Computed values

compound; space group; theory; result
monoclinic Cs3ScPo3; C2/m, monoclinic; r2SCAN+rVV10; "electrons per atom (filled shells, Cs 5p) 6.0; band centre from the valence band top (filled shells, Cs 5p) -8.56 eV; electrons per atom (filled shells, Sc 3d) 1.7; band centre from the valence band top (filled shells, Sc 3d) -0.96 eV; electrons per atom (filled shells, Po 6p) 5.0; band centre from the valence band top (filled shells, Po 6p) -0.91 eV"
V3PN; Cmcm; r²SCAN; states at the Fermi level 0.63 per eV per atom
AuGaSn; P-1; r²SCAN; volume 22 Å³ per atom
tetragonal LaRhGeF; P4/nmm, tetragonal; r²SCAN; "field gradient Vzz (La) -2.43 ×10²¹ V/m²; field gradient's asymmetry (La) 0.00; quadrupole coupling size (La) 12.1 MHz; highest NQR line (La) 2.60 MHz; field gradient Vzz (Rh) -0.01 ×10²¹ V/m²; field gradient Vzz (Ge) -1.32 ×10²¹ V/m²"